Formula & Space group & Functional & Result \\
\hline
ScZrCoNi & F$\bar{4}$3m & r2SCAN & calculated band gap 0.00 eV \\
RbCr(SO4)2 & P-3 & r2SCAN+U & shear modulus 27.6 GPa; Young's modulus 63.9 GPa; Poisson ratio 0.16; density 3.27 g/cm³; hydrostatic bulk modulus 28.8 GPa; universal anisotropy index 1.1 \\